formula  space group  method  result
MnB2O4  C222  r2SCAN+U  atomic volume 8.2 Å3/atom
Mn4Co4CuSn  R-3m  DFT-PBE  theoretical Eg 0.00 eV
CuHS  P2_1/m  DFT-r2SCAN  net spin moment 0.00 μ_B/atom
K2P4O11  C2  DFT-HSE06  theoretical Eg 7.13 eV